Computed values

## amorphous In-Ga-Zn oxide (In:Ga:Zn = 4:2:3), Zn atom (bonded to 4 O; 3.64 Å from the defect) at an O vacancy with one H 3.4 Å away (charge -1; as H on metal; the missing O was bonded to 1 In, 1 Ga and 2 Zn; the metals nearest to the vacant site are In at 1.4 Å, In at 2.1 Å, In at 2.1 Å, Zn at 3.0 Å and Ga at 3.4 Å)
LAK on r2SCAN geometries results
remark: such values missed their lab check; a learned potential made the glass; metals trap two of the electrons, and in HSE06 such forms are almost never as stable as charge +1; the sign means little, as η is near 1
nuclear quadrupole coupling constant C_Q of ⁶⁷Zn: 23.7 MHz

## amorphous ternary oxide containing indium and zinc in a mole ratio of 2 to 1, Zn atom (bonded to 4 O; 3.64 Å from the defect) at an O vacancy holding one H (charge -1; as H on metal; the missing O was bonded to 3 In; nearest metals In at 1.8 Å, In at 2.0 Å, In at 3.0 Å, In at 3.5 Å and Zn at 3.5 Å)
HSE06 on r2SCAN geometries results
remark: such values missed their lab check; a learned potential made the glass; it may ionize in a larger cell; metals trap two of the electrons, and in HSE06 such forms are almost never as stable as charge +1; includes a lasting rearrangement of the glass
nuclear quadrupole coupling constant C_Q of ⁶⁷Zn: 21.0 MHz

## amorphous ternary oxide containing indium and zinc in a mole ratio of 1 to 5, Zn atom (bonded to 3 O; to 4 O without the defect; 1.93 Å from the defect) at an O vacancy (charge 0; the missing O was bonded to 4 Zn; nearest metals Zn at 1.7 Å, Zn at 1.8 Å, Zn at 1.9 Å, Zn at 2.1 Å and Zn at 3.2 Å)
LAK on r2SCAN geometries results
remark: such values missed their lab check; a learned potential made the glass; it may ionize in a larger cell
nuclear quadrupole coupling constant C_Q of ⁶⁷Zn: 24.9 MHz

## amorphous ternary oxide containing indium and zinc in a mole ratio of 1 to 3, Zn atom (bonded to 5 O; to 4 O without the defect; 2.67 Å from the defect) at interstitial H (charge -1; as a hydroxyl; nearest metals Zn at 2.5 Å, Zn at 2.6 Å, Zn at 2.7 Å, Zn at 2.7 Å and Zn at 2.8 Å)
LAK on r2SCAN geometries results
remark: such values missed their lab check; a learned potential made the glass; it may ionize in a larger cell; metals trap two of the electrons, and in HSE06 such forms are almost never as stable as charge +1; includes a lasting rearrangement of the glass
nuclear quadrupole coupling constant C_Q of ⁶⁷Zn: -32.8 MHz

## amorphous oxide with a metal composition of In:Ga:Zn = 1:3:6, Zn atom (bonded to 4 O; to 5 O without the defect; 2.85 Å from the defect) at an O vacancy (charge +2; the missing O was bonded to 1 Ga and 3 Zn; nearest metals Zn at 1.7 Å, Ga at 2.3 Å, Ga at 2.6 Å, Zn at 2.8 Å and Zn at 2.8 Å)
HSE06 on r2SCAN geometries results
remark: such values missed their lab check; a learned potential made the glass; includes a lasting rearrangement of the glass; the sign means little, as η is near 1
nuclear quadrupole coupling constant C_Q of ⁶⁷Zn: -21.7 MHz

## amorphous ternary oxide containing gallium and zinc in a mole ratio of 1 to 5, Zn atom (bonded to 4 O at 1.96 to 2.02 Å), quenched, defect-free, sample ID 6
r2SCAN with semicore states results
remark: such values missed their lab check; a learned potential made the glass
nuclear quadrupole coupling constant C_Q of ⁶⁷Zn: -13.6 MHz

## amorphous ternary oxide containing indium and zinc in a mole ratio of 1 to 2, Zn atom (bonded to 5 O; 3.22 Å from the defect) at an O vacancy (charge 0; the missing O was bonded to 2 In and 2 Zn; nearest metals In at 1.7 Å, Zn at 2.1 Å, Zn at 2.4 Å, In at 2.6 Å and Zn at 3.2 Å)
LAK on r2SCAN geometries results
remark: such values missed their lab check; a learned potential made the glass; it may ionize in a larger cell
nuclear quadrupole coupling constant C_Q of ⁶⁷Zn: 30.3 MHz

## amorphous ternary oxide containing gallium and zinc in a mole ratio of 1 to 2, Zn atom (with a share of the trapped electrons; neighbours O at 1.90 and 2.13 Å; nearest metal Zn at 2.38 Å; 1.71 Å from the defect) at an O vacancy with one H 4.0 Å away (charge -1; as H on metal; the missing O was bonded to 1 Ga and 2 Zn; the metals nearest to the vacant site are Zn at 1.4 Å, Zn at 1.7 Å, Ga at 2.1 Å, Ga at 3.1 Å and Zn at 3.2 Å)
LAK on r2SCAN geometries results
remark: such values missed their lab check; a learned potential made the glass; metals trap two of the electrons, and in HSE06 such forms are almost never as stable as charge +1; the sign means little, as η is near 1
nuclear quadrupole coupling constant C_Q of ⁶⁷Zn: 42.0 MHz
asymmetry η_Q of the quadrupole coupling tensor: 0.93

## amorphous In-Ga-Zn oxide (In:Ga:Zn = 5:1:6), Zn atom (bonded to 4 O; 3.50 Å from the defect) at an O vacancy (charge 0; the missing O was bonded to 3 In; nearest metals In at 1.5 Å, In at 2.2 Å, In at 2.6 Å, In at 3.5 Å and Zn at 3.5 Å)
HSE06 on r2SCAN geometries results
remark: such values missed their lab check; a learned potential made the glass; includes a lasting rearrangement of the glass
nuclear quadrupole coupling constant C_Q of ⁶⁷Zn: 16.2 MHz

## amorphous oxide with a metal composition of In:Ga:Zn = 3:1:2, Zn atom (bonded to 4 O; 3.90 Å from the defect) at an O vacancy (charge +2; the missing O was bonded to 4 In; nearest metals In at 2.3 Å, In at 2.4 Å, In at 2.5 Å, In at 2.6 Å and Ga at 3.5 Å)
LAK on r2SCAN geometries results
remark: such values missed their lab check; a learned potential made the glass
nuclear quadrupole coupling constant C_Q of ⁶⁷Zn: -18.5 MHz

## amorphous ternary oxide containing gallium and zinc in a mole ratio of 1 to 1, Zn atom (with a share of the trapped electrons; neighbours O at 1.87, 2.13 and 2.18 Å; nearest metal Ga at 2.48 Å; 1.41 Å from the defect) at an O vacancy (charge 0; the missing O was bonded to 1 Ga and 2 Zn; nearest metals Zn at 1.4 Å, Ga at 1.7 Å, Zn at 1.9 Å, Ga at 3.1 Å and Ga at 3.4 Å)
HSE06 on r2SCAN geometries results
remark: such values missed their lab check; a learned potential made the glass
nuclear quadrupole coupling constant C_Q of ⁶⁷Zn: -28.9 MHz
asymmetry η_Q of the quadrupole coupling tensor: 0.62

## amorphous oxide with a metal composition of In:Ga:Zn = 2:1:2, Zn atom (bonded to 4 O; 3.21 Å from the defect) at an O vacancy (charge 0; the missing O was bonded to 2 In and 1 Zn; nearest metals In at 1.9 Å, Zn at 2.3 Å, Zn at 2.6 Å, In at 2.7 Å and Zn at 3.2 Å)
HSE06 on r2SCAN geometries results
remark: such values missed their lab check; a learned potential made the glass; it may ionize in a larger cell
nuclear quadrupole coupling constant C_Q of ⁶⁷Zn: -25.9 MHz

## amorphous oxide with a metal composition of In:Ga:Zn = 1:3:2, Zn atom (neighbours O at 1.90, 1.95, 1.96 and 2.05 Å; nearest metal Ga at 2.79 Å; 2.31 Å from the defect) at an O vacancy (charge +2; the missing O was bonded to 1 In, 2 Ga and 1 Zn; nearest metals In at 2.1 Å, Zn at 2.3 Å, Ga at 2.4 Å, Ga at 2.4 Å and In at 2.8 Å)
LAK on r2SCAN geometries results
remark: such values missed their lab check; a learned potential made the glass
nuclear quadrupole coupling constant C_Q of ⁶⁷Zn: 28.7 MHz
asymmetry η_Q of the quadrupole coupling tensor: 0.49

## amorphous oxide with a metal composition of In:Ga:Zn = 1:1:4, Zn atom (bonded to 4 O at 1.95 to 2.04 Å), quenched, defect-free, sample ID 5
LAK on r2SCAN geometries results
remark: such values missed their lab check; a learned potential made the glass; the sign means little, as η is near 1
nuclear quadrupole coupling constant C_Q of ⁶⁷Zn: -18.1 MHz

## amorphous ternary oxide containing gallium and zinc in a mole ratio of 2 to 1, Zn atom (bonded to 4 O; 2.77 Å from the defect) at an O vacancy (charge 0; the missing O was bonded to 2 Ga and 2 Zn; nearest metals Ga at 1.6 Å, Ga at 1.8 Å, Zn at 2.5 Å, Zn at 2.6 Å and Zn at 2.8 Å)
DFT-r2SCAN results
remark: such values missed their lab check; a learned potential made the glass
nuclear quadrupole coupling constant C_Q of ⁶⁷Zn: 23.3 MHz
asymmetry η_Q of the quadrupole coupling tensor: 0.50

## amorphous ternary oxide containing indium and zinc in a mole ratio of 1 to 1, Zn atom (bonded to 4 O at 1.98 to 2.03 Å), quenched, defect-free, sample ID 5
r2SCAN with semicore states results
remark: such values missed their lab check; a learned potential made the glass
nuclear quadrupole coupling constant C_Q of ⁶⁷Zn: 20.0 MHz